Calculated properties

| crystal | space group | functional | formation energy [eV per atom] | measured |
|---|---|---|---|---|
| As2 Hg2 Zn1 | P212121 | r²SCAN+rVV10 | 0.01 | - |
| Hf1 Mg1 N2 | I41/amd | DFT-r2SCAN | -1.68 | - |
| La4 O4 Se1 Te1 | Cmmm | r²SCAN+rVV10 | -3.38 | - |
| ZnP2N4 | R-3 | DFT-r2SCAN | -0.57 | - |
| Sr1 Te2 Zn1 | I-42d | HSE06+D3 | -1.11 | - |
| C1 Sc2 Tl1 | P63/mmc | DFT-PBEsol | -0.57 | - |
| Ca1 Co2 Mn1 O6 | Cm | DFT-r2SCAN | -1.99 | - |
| double perovskite La2MgHfO6 | - | DFT-HSE06 | -3.46 | - |
| kesterite Cu2ZnGeS4 | I-4 | DFT-HSE06 | -0.59 | - |
| Ag1 Cu1 Hg1 Si1 Te4 | I-4 | DFT-r2SCAN | -0.14 | - |
| Cu1 Li2 S4 V1 | P-42m | DFT-HSE06 | -1.06 | - |
| Hf4 N5 Nb1 | I4/m | DFT-r2SCAN | -1.75 | - |
| C3 Cr2 Nb2 | C2/m | DFT-r2SCAN | -0.38 | - |
| Co1 Fe3 Si4 | R3 | DFT-r2SCAN | -0.34 | - |
| Ge3 Li1 Te4 | Pm-3m | r²SCAN+rVV10 | -0.20 | - |
| Fe6GeTe6S2 | C222 | DFT-r2SCAN | -0.21 | - |
| Lu1 O1 Si3 | P-3m1 | r²SCAN+rVV10 | -1.41 | - |
| B1 C2 Sc2 | I4/mmm | DFT-r2SCAN | -0.70 | - |
| SmBiV2W2O12 | P21 | r²SCAN+U | -2.49 | - |
| L12 Cu3Al | Pm-3m | DFT-r2SCAN | -0.19 | Cu3Al (phase not stated): formation enthalpy -16.8 kcal/mol (298 K) |
| In22 O32 Sn1 Zn1 | P-42m | DFT-PBEsol | -1.49 | - |
| Be4SeO7 | P63mc | DFT-r2SCAN | -2.11 | - |
| K3SbSeS3 | R3c | r²SCAN+rVV10 | -1.07 | - |
| Al2 Ga1 Ni2 | P-3m1 | DFT-r2SCAN | -0.56 | - |